Computed values

trigonal ordered In0.5Ga0.5Sb (space group P3m1) | SevenNet-l3i5+D3(BJ) (machine-learned potential) | elastic constant C44: 11.48 GPa | Poisson's ratio νH in the Hill approximation: 0.347 | empirical Vickers hardness estimate: 2.044 GPa | isotropic aggregate VP: 3.211 km/s | transverse sound velocity vt of the polycrystalline aggregate: 1.554 km/s | Debye characteristic temperature from elastic data: 164.3 K
YInO3 (space group R32) | SevenNet-0 (machine-learned potential) | elastic constant C44: 56.11 GPa | Poisson's ratio νH in the Hill approximation: 0.330 | isotropic aggregate VP: 6.062 km/s | transverse sound velocity vt of the polycrystalline aggregate: 3.055 km/s | Debye characteristic temperature from elastic data: 421.3 K
trigonal Cd6S5Te (space group P3m1) | PBEsol (remark: doubtful) | elastic constant C44: 13.41 GPa | Poisson's ratio νH in the Hill approximation: 0.393 | isotropic aggregate VP: 3.825 km/s | transverse sound velocity vt of the polycrystalline aggregate: 1.606 km/s | Debye characteristic temperature from elastic data: 182.1 K
PbSb2O6 (space group R3) | SevenNet-l3i5 (machine-learned potential) | elastic constant C44: 28.25 GPa | Poisson's ratio νH in the Hill approximation: 0.285 | isotropic aggregate VP: 2.994 km/s | transverse sound velocity vt of the polycrystalline aggregate: 1.642 km/s | Debye characteristic temperature from elastic data: 219.8 K
rocksalt zirconium(IV) carbide | PBE | elastic constant C44: 153.1 GPa | Poisson's ratio νH in the Hill approximation: 0.205 | isotropic aggregate VP: 8.195 km/s | transverse sound velocity vt of the polycrystalline aggregate: 4.992 km/s | Debye characteristic temperature from elastic data: 696.8 K; vs expt.: C44 159.3 GPa (single crystal, 298 K, carbon-deficient, ZrC0.89 to ZrC0.94), Poisson's ratio 0.2 (single crystal, 298 K), longitudinal speed of sound 8.24 km/s (298 K), Debye temperature 690 K (NaCl type, from elastic constants)
BaSrHf2O6 (space group P4/mmm) | PET-OMat-S (machine-learned potential) | elastic constant C44: 84.36 GPa | Poisson's ratio νH in the Hill approximation: 0.245 | isotropic aggregate VP: 6.119 km/s | transverse sound velocity vt of the polycrystalline aggregate: 3.556 km/s | Debye characteristic temperature from elastic data: 481.8 K
rhombohedral Mn3ZnO4 (space group R-3m) | MACE-MPA-0 (machine-learned potential) | elastic constant C44: 47.68 GPa
rocksalt tantalum(IV) carbide (space group Fm-3m) | AM05 | elastic constant C44: 183.6 GPa | Poisson's ratio νH in the Hill approximation: 0.225 | isotropic aggregate VP: 6.700 km/s | transverse sound velocity vt of the polycrystalline aggregate: 3.991 km/s | Debye characteristic temperature from elastic data: 592.9 K; vs expt.: C44 190 GPa (B1, single crystal, neutron data), Poisson's ratio 0.24 (298 K), Debye temperature 489 K (calorimetric, computed per mole of metal atoms only, low-temperature specific heat)
CsCl-type LiHg (space group Pm-3m) | PBE | elastic constant C44: 24.73 GPa | Poisson's ratio νH in the Hill approximation: 0.276 | isotropic aggregate VP: 2.425 km/s | transverse sound velocity vt of the polycrystalline aggregate: 1.349 km/s | Debye characteristic temperature from elastic data: 168.9 K
hexagonal carborundum (space group P-6m2) | PET-OMAD-S (machine-learned potential) | elastic constant C44: 81.11 GPa | Poisson's ratio νH in the Hill approximation: 0.213 | isotropic aggregate VP: 11.02 km/s | transverse sound velocity vt of the polycrystalline aggregate: 6.651 km/s | Debye characteristic temperature from elastic data: 988.6 K; vs expt.: SiC (3C, F-43m): Debye temperature 1200 K (quoted as acoustic-phonon Debye temperature, approximate); SiC (phase not stated): Poisson's ratio 0.17 (ceramic grade SiC-1), longitudinal speed of sound 12000 m/s (ceramic, sintered), transverse speed of sound 7485 m/s (ceramic)
tetragonal Ni9Pt2Pd (space group P4/mmm) | EAM (force field) | elastic constant C44: 100.6 GPa
tetragonal LiMg (space group P4/mmm), using the LiBi cell parameters | PBEsol | elastic constant C44: 23.91 GPa
tetragonal SrMgS2 (space group P4/mmm) | MACE-MPA-0 (machine-learned potential) | elastic constant C44: 30.91 GPa | Poisson's ratio νH in the Hill approximation: 0.236 | isotropic aggregate VP: 5.788 km/s | transverse sound velocity vt of the polycrystalline aggregate: 3.402 km/s | Debye characteristic temperature from elastic data: 392.2 K
rhombohedral AgCu2Al (space group R3m) | EAM (force field) | elastic constant C44: 30.17 GPa | Poisson's ratio νH in the Hill approximation: 0.375 | isotropic aggregate VP: 4.598 km/s | transverse sound velocity vt of the polycrystalline aggregate: 2.055 km/s | Debye characteristic temperature from elastic data: 282.3 K
trigonal TaMo2 (space group P-3m1) | EAM (force field) | elastic constant C44: 99.26 GPa | Poisson's ratio νH in the Hill approximation: 0.315 | isotropic aggregate VP: 5.498 km/s | transverse sound velocity vt of the polycrystalline aggregate: 2.856 km/s | Debye characteristic temperature from elastic data: 375.4 K
tetragonal YScInN3 (space group I4mm) | PET-OMAD-S (machine-learned potential) | elastic constant C44: 109.7 GPa | Poisson's ratio νH in the Hill approximation: 0.245 | isotropic aggregate VP: 6.995 km/s | transverse sound velocity vt of the polycrystalline aggregate: 4.067 km/s | Debye characteristic temperature from elastic data: 575.2 K
hexagonal TaNb2N3 (space group P-6m2) | PET-OMat-S (machine-learned potential) | elastic constant C44: 195.8 GPa
PbGe3 (space group P3m1) | SevenNet-l3i5 (machine-learned potential) | elastic constant C44: 10.60 GPa
tetragonal Sr2HfTaO6 (space group P4/mmm) | SevenNet-0 (machine-learned potential) | elastic constant C44: 51.77 GPa | Poisson's ratio νH in the Hill approximation: 0.308 | isotropic aggregate VP: 5.837 km/s | transverse sound velocity vt of the polycrystalline aggregate: 3.072 km/s | Debye characteristic temperature from elastic data: 425.9 K
rhombohedral ordered Cd0.2Hg0.8S (space group R3m) | Stillinger-Weber (force field) | elastic constant C44: 24.38 GPa
hexagonal InSn2N (space group P6_3/mmc) | PET-OMAD-S (machine-learned potential) | elastic constant C44: 10.11 GPa | Poisson's ratio νH in the Hill approximation: 0.366 | isotropic aggregate VP: 3.276 km/s | transverse sound velocity vt of the polycrystalline aggregate: 1.507 km/s | Debye characteristic temperature from elastic data: 185.4 K
cubic MnRh (space group Pm-3m) | optB88-vdW | elastic constant C44: 100.9 GPa | max. atomic spin moment ms: 3.411 μB | Poisson's ratio νH in the Hill approximation: 0.312 | isotropic aggregate VP: 5.567 km/s | transverse sound velocity vt of the polycrystalline aggregate: 2.911 km/s | Debye characteristic temperature from elastic data: 404.0 K; vs expt.: MnRh (tetragonal CuAu (L1_0) type, P4/mmm): ordered moment 2.3 μB (for Mn, 77 K, neutron diffraction)
In2GaN3 (space group P3m1) | GFN1-xTB (tight binding) | elastic constant C44: 32.38 GPa | Poisson's ratio νH in the Hill approximation: 0.314 | empirical Vickers hardness estimate: 5.311 GPa | isotropic aggregate VP: 4.644 km/s | transverse sound velocity vt of the polycrystalline aggregate: 2.416 km/s | Debye characteristic temperature from elastic data: 321.6 K
tetragonal Ba2TaSnO6 (space group P4/mmm) | PBEsol | elastic constant C44: 69.76 GPa | Poisson's ratio νH in the Hill approximation: 0.250 | isotropic aggregate VP: 5.618 km/s | transverse sound velocity vt of the polycrystalline aggregate: 3.243 km/s | Debye characteristic temperature from elastic data: 439.5 K
PbGeO3 (space group R3c) | SevenNet-l3i5 (machine-learned potential) | elastic constant C44: 59.22 GPa | Poisson's ratio νH in the Hill approximation: 0.304 | isotropic aggregate VP: 4.807 km/s | transverse sound velocity vt of the polycrystalline aggregate: 2.552 km/s | Debye characteristic temperature from elastic data: 372.6 K
CdI2-type stannic selenide | PET-MAD-S 1.6+D3(BJ) (machine-learned potential) | elastic constant C44: 9.77 GPa
rhombohedral Mn2Co4GaPb (space group R-3m) | MACE-MPA-0 (machine-learned potential) | elastic constant C44: 64.34 GPa | Poisson's ratio νH in the Hill approximation: 0.306 | isotropic aggregate VP: 5.053 km/s | transverse sound velocity vt of the polycrystalline aggregate: 2.671 km/s | Debye characteristic temperature from elastic data: 376.3 K
tetragonal ordered PbZr0.5Ti0.5O3 (space group P4mm) | MACE-MPA-0 (machine-learned potential) | elastic constant C44: 7.67 GPa | Poisson's ratio νH in the Hill approximation: 0.351 | isotropic aggregate VP: 3.385 km/s | transverse sound velocity vt of the polycrystalline aggregate: 1.623 km/s | Debye characteristic temperature from elastic data: 221.9 K
rocksalt cadmium(II) telluride (space group Fm-3m) | PBE | elastic constant C44: 14.98 GPa | Poisson's ratio νH in the Hill approximation: 0.325 | isotropic aggregate VP: 3.222 km/s | transverse sound velocity vt of the polycrystalline aggregate: 1.641 km/s | Debye characteristic temperature from elastic data: 179.2 K; vs expt.: CdTe (F-43m): longitudinal speed of sound 3.08 km/s; CdTe (zincblende, F-43m): Poisson's ratio 0.41, transverse speed of sound 1.7 km/s (300 K), Debye temperature 160 K (calorimetric, low-temperature limit)
trigonal Ni3CoAl6 (space group P3m1) | PET-OMat-S (machine-learned potential) | elastic constant C44: 82.92 GPa
tetragonal MnNi3N (space group P4/mmm) | SevenNet-l3i5 (machine-learned potential) | elastic constant C44: 38.92 GPa
SiGe (space group P-3m1) | GFN1-xTB (tight binding) | elastic constant C44: 29.34 GPa